Computed values

methylated amorphous SiO2 (a model of SiOCH), with 2.8 Si-CH3 and 1.4 OH per nm², carrying the product of O-H* + Ru(tmm)(CO)3 → O-Ru(CO)3(tmm·H)*, reaction Ru(CO)3(tmm·H)* + H2 → RuH(CO)3* + tmm·H2, A = 1.45 nm², P = 10 Pa
functional: transition-state theory on ωB97M-V//r2SCAN+rVV10
remark: not checked against measurements; one patch of a glass that a learned potential made; the precursor's own reaction is doubtful; the slab may have a lower form
Arrhenius parameter E_a for the rate constant from the adsorbed state at 250 °C: 1.37 eV
decadic logarithm of the rate coefficient in s⁻¹ for reaction out of the adsorbed state at 250 °C: -2.8
lg(k_rev/s⁻¹), T = 250 °C: -6.5
Arrhenius-form activation energy for release of the gaseous product from the surface at 250 °C: 1.42 eV
lg(k_des/s⁻¹) for gaseous product desorption, T = 250 °C: 3.9
log10 of the reactive uptake coefficient at 250 °C: -15.5

clean W(110) surface, reaction HfCp2Cl2 → HfC10H8Cl* + H* + H* + Cl* (in which further bonds part too; HfCp2Cl2 = dichlorobis(cyclopentadienyl)hafnium), A = 1.13 nm², P = 10 Pa
functional: transition-state theory on rev-vdW-DF2//r2SCAN+rVV10
remark: this method missed its lab check on sticking probabilities; other bonds change too; the adsorbed molecule has a nearly broken bond; the saddle covers only part of the step; the saddle may be that of another motion; with estimated vibrations
Arrhenius parameter E_a for the rate constant from the adsorbed state at 250 °C: 0.06 eV
decadic logarithm of the rate coefficient in s⁻¹ for reaction out of the adsorbed state at 250 °C: 12.5